First-principles data

Task: estimate the HSE12 result for an ultrathin sheet of YFeF6.
Answer: electron affinity 5.0 eV

Task: estimate the PBEsol result for Cs2AgRhF6 (1 1 0) (space group Fm-3m, #225) (film 12.4 angstroms in thickness).
Answer: electron affinity 4.3 eV

Q: What does HSE06 give for Ca2CdSbBi (1 0 0) (space group Cmc2_1, #36) (film 7.0 angstroms in thickness)?
A: The electron affinity is 3.7 eV.

Task: estimate the LDA result for NaCdAs (0 0 1) (space group Pnma, #62) (film 4.0 angstroms in thickness).
Answer: electron affinity 2.5 eV

Q: What does optB88-vdW give for BaAg2HfSe4 (0 0 1) (space group I222, #23) (film 4.2 angstroms in thickness)?
A: The electron affinity is 3.4 eV.

Task: estimate the LDA result for a (100) thin film of Na3H2I (about 9 Å thick, orientation given in the ordered crystal's axes, with rubidium in place of the outermost sodium).
Answer: electron affinity 1.1 eV

Task: estimate the r2SCAN result for the (0 0 1) facet of HoVO4 (holmium orthovanadate) (space group I4_1/a, #88) (film 5.5 angstroms in thickness).
Answer: electron affinity 4.8 eV

Q: What does r²SCAN+rVV10 give for an ultrathin sheet of MgTeMoO6 (space group P2_12_12, #18) (2-layer stack)?
A: The electron affinity is 4.9 eV.

Q: What does r2SCAN give for AlTiTaO6 (1 0 0) (space group P4_2nm, #102) (film 4.6 angstroms in thickness)?
A: The electron affinity is 4.6 eV.

Task: estimate the HSE12s result for the (110) surface of Rb2Co2NiS4 (space group Fmmm) (7.3 Å film).
Answer: electron affinity 3.2 eV

Task: estimate the r2SCAN result for the (110) surface of BaCa3Ge2 (space group Pmc21) (13.0 Å film).
Answer: electron affinity 1.9 eV

Q: What does TM give for the (110) surface of ZrMoO4 (space group I41/amd) (3.5 Å film)?
A: The electron affinity is 3.1 eV.

Task: estimate the r2SCAN result for the (11-20) facet of SrTiF6 (strontium hexafluorotitanate) (space group R-3m, #166) (film 14.3 angstroms in thickness).
Answer: electron affinity 4.8 eV

Task: estimate the HSEsol result for a sheet of LiAlP2S6 (space group C2/c) (2 layers).
Answer: electron affinity 3.3 eV

Q: What does HISS+SOC give for La2OS2 (0 1 0) (space group Cmc2_1, #36) (film 7.6 angstroms in thickness)?
A: The electron affinity is 2.2 eV.

Q: What does r2SCAN give for a neutral Pb vacancy in a sheet of PbZnTe2 (36-atom cell)?
A: The electron affinity is 5.7 eV.

Q: What does HSE06 give for MgZn2Se2Te (1 0 0) (space group Imm2, #44) (film 6.2 angstroms in thickness)?
A: The electron affinity is 3.2 eV.

Q: What does BEEF-vdW give for the (11-20) surface of CdHg3ZnTe5 (space group R3m) (6.8 Å film)?
A: The electron affinity is 4.3 eV.

Task: estimate the HSE06 result for a (100) thin film of CsBi2F7 (about 7 Å thick, orientation given in the ordered crystal's axes, with chlorine in place of the outermost fluorine).
Answer: electron affinity 3.4 eV

Task: estimate the HSE06 result for a (100) thin film of Cd2HgTe3 (~14 Å slab cut parallel to {11-20} of the hexagonal parent structure, with Se occupying the outermost Te sites).
Answer: electron affinity 4.2 eV

Q: What does TASK give for the (010) surface of In2AlP3 (space group Cm) (6.1 Å film)?
A: The electron affinity is 4.4 eV.

Q: What does SCAN give for B5P2AsSb2 (1 0 0) (space group C2, #5) (film 7.7 angstroms in thickness)?
A: The electron affinity is 4.6 eV.

Q: What does HSE06 give for the (010) surface of SrSbS2I (space group P21/m) (13.1 Å film)?
A: The electron affinity is 2.9 eV.

Q: What does LDA give for the (100) surface of Na2TlPS4 (space group I-42m) (7.0 Å film)?
A: The electron affinity is 3.5 eV.

Task: estimate the PBEsol result for a (101) film of Ra2TeH2 (about 8 Å thick (on the ordered crystal's own axes), with Cl for the outermost H).
Answer: electron affinity 1.3 eV

Q: What does HSE06 give for the (11-20) surface of MgZrSe2 (space group P63/mmc) (9.3 Å film)?
A: The electron affinity is 3.5 eV.

Task: estimate the r²SCAN+D4 result for Ba3Si2As4 (0 0 1) (space group C2/c, #15) (film 12.9 angstroms in thickness).
Answer: electron affinity 2.8 eV

Task: estimate the HSE06+D3 result for an ultrathin sheet of Lu2CAt2 (space group P-3m1, #164) (2-layer stack).
Answer: electron affinity 4.0 eV

Task: estimate the TM result for ordered In0.4Al0.6P0.2As0.8 (0 1 0) (space group Cm, #8) (film 4.1 angstroms in thickness).
Answer: electron affinity 3.6 eV

Q: What does TASK give for CaBiO2I (1 0 0) (space group I4mm, #107) (film 8.0 angstroms in thickness)?
A: The electron affinity is 2.0 eV.

Q: What does HSE06+D3(BJ) give for a sheet of InGaSSe2 (space group R3m) (3 layers) (remark: doubtful: the run may have ended in a false, metastable or unconverged electronic or spin state)?
A: The electron affinity is 3.9 eV.

Task: estimate the HSE12s result for an ultrathin sheet of TlCuSe (space group P4/nmm, #129) (2-layer stack).
Answer: electron affinity 2.5 eV